First-principles data

bare monoclinic HfO2(-111), ligand transfer O* + WOF4 → O-WOF3* + F*, which hands F to a top Hf atom (originally bonded to 6 O), 1.31 nm² cell / RPBE//r2SCAN+rVV10 (remark: not checked against measurements) / adsorption energy before reaction (negative if bound): -1.58 eV / reaction energy (from the separated reactants to the product): -1.02 eV
hydrogen-passivated Si(100)-2×1 surface with one hydrogen atom on each dimer atom, etch step (*Si)2(*SiH)CF + HF(g) → (*Si)2CHF + *SiHF (HF breaking the C-Si dimer bond; C in place of the reacting Si atom), 1.18 nm² supercell / rev-vdW-DF2//r2SCAN+rVV10 (remark: not checked against measurements) / adsorption energy before reaction (negative if bound): -0.36 eV